{"formula": "isolated neutral Ca–Ca diatomic system", "case": "lowest electronic state found, relative to the separate atoms", "xc": "scalar-relativistic r²SCAN", "remark": "not checked against measurements", "interaction energy at a separation of 0.2 Å [eV]": 7782.3, "interaction energy at a separation of 0.25 Å [eV]": 5001.1, "interaction energy at a separation of 0.3 Å [eV]": 3302.8, "interaction energy at a separation of 0.35 Å [eV]": 2265.2, "interaction energy at a separation of 0.4 Å [eV]": 1610.9, "interaction energy at a separation of 0.45 Å [eV]": 1176.8}
{"formula": "gaseous BiI2⁻", "case": "triplet, anion of: bismuth diiodide", "xc": "ωB97X-D3(BJ)", "net atomic charge of bismuth in the Hirshfeld scheme [e]": 0.01, "Hirshfeld atomic charge of each I [e]": -0.51, "Hirshfeld spin population on the Bi atom": 1.75, "Hirshfeld spin density on each iodine atom": 0.12}
{"formula": "InGaZnO4", "sg": "P2/m", "case": "Li on Zn's site next to W on In's site, Ga and Zn ordered in rows, charge +2, on the In site with 6 O at 2.15 to 2.21 Å, atom: O with 1 W at 1.84 Å, 1 Li at 2.22 Å and 2 In at 2.29 to 2.42 Å, 1.8 Å from the defect", "xc": "HSE06 ΔSCF on r²SCAN geometries", "remark": "such values missed their lab check", "O 1s XPS chemical shift vs. the equivalent site in the defect-free crystal [eV]": 1.36, "O 1s XPS chemical shift vs. the mean of all oxygen sites in the defect-free crystal [eV]": 1.12}
{"formula": "Mg at the Σ5 (001) twist grain boundary in fcc Cu", "case": "one solute atom per 0.64 nm²", "xc": "RPBE", "remark": "the same calculation in r2SCAN missed its lab check", "segregation energy at the most stable site, relative to a substitutional site in bulk Cu (negative = favorable segregation) [eV]": -0.41}
{"formula": "ZrO2", "sg": "Pca21", "case": "interstitial As", "xc": "DD-RSH-CAM", "remark": "a lower state may be missing; the guest may have taken a host atom's site; this method missed its lab check", "(+/3-) thermodynamic transition level above the valence band edge [eV]": 4.34, "(+/3-) thermodynamic transition level below the conduction band edge [eV]": 2.13}
{"formula": "gaseous IrCl2(OH)", "case": "name: dichloro(hydroxo)iridium", "xc": "ωB97M-V//ωB97X-D3(BJ)", "remark": "a ground state's spin is unsure", "proportion of Ir 5d character in the vertically ionised molecular orbital [%]": 67, "proportion of Cl 3p character in the vertically ionised molecular orbital [%]": 29, "root-mean-square orbital radius r_rms of the electron removed by vertical ionization [angstrom]": 1.6}
{"formula": "first intermediate in the aqueous cleavage of the Si-O bond of Si(CH2Cl)(OH)2-OSiH3 (a cluster model of a low-k film or a silane's monolayer) by HF", "case": "3 further explicit waters, etchant at 1 mol/L, associative path; at this point: adduct", "xc": "ωB97M-V/SMD//B3LYP-D4", "Wiberg bond order (WBO) of the silicon–oxygen bond to the leaving group": 0.49, "IAO charge on the central Si atom [e]": 1.82, "IAO charge on the leaving O [e]": -0.99, "Wiberg bond order of the new Si–F bond": 0.47}
{"formula": "IrSi", "sg": "Pnma, #62", "case": "H diffusing interstitially, at the highest saddle for diffusion in three dimensions, H next to 1 Ir and 2 Si", "xc": "r2SCAN", "vibrational quantum of H for the lower of two modes orthogonal to the reaction coordinate (rigid host) [meV]": 95, "vibrational quantum of H for the higher of two modes orthogonal to the reaction coordinate (rigid host) [meV]": 244}